Calculated properties

We ran r2SCAN ΔSCF on r2SCAN+rVV10 geometries on a Ge atom (in C6H18Cl2GeSbSi2; bonded to 2 Cl and Sb, and to O of the surface) of the adsorbed product of the step O-GeCl3* + Sb(SiMe3)3 → O-GeCl2(Sb(SiMe3)2)* + SiMe3Cl (earlier: GeCl4 binds at O-H and loses Cl as HCl) on α-cristobalite SiO2(101) slab with single (Q3) silanols at a coverage of 4.9 nm⁻² (adsorbed at an areal density of 0.61/nm²) (remark: its lab check passed, but had no case like this; a 3p hole stands in for the 3d one; the product may have lower forms; less sure, as electrons probably drifted into a level that the hole pulls down) and found that its BE(Ge 3d5/2) relative to E_vac of the surface prior to adsorption (single-line experimental calibration) is 37.37 eV.

We ran rev-vdW-DF2 on the reaction Cu(dmap)2* → Cu(dmap)* + dmap* on Al-terminated θ-CuAl2(001) precovered with 21.9 Cu per nm² (1.83 nm² cell, dmap: 1-dimethylamino-2-propoxide) (remark: this method missed its lab check on clean surfaces' barriers; the layer has a lower arrangement that the search missed; the saddle has no imaginary mode on a rigid slab; the layer rearranges into a lower form than its reference; the layer is metastable) and found that its apparent activation energy relative to the gas-phase reactant is -3.90 eV.